Computed values

compound, symmetry, system, functional, mean outward shift of the defect site's first shell of neighbours [Å], largest shift of a host atom [Å]
TiSnS2Se2, P-3m1, "neutral Se vacancy, 54-atom cell", r2SCAN+D3(BJ), 0.078, 0.101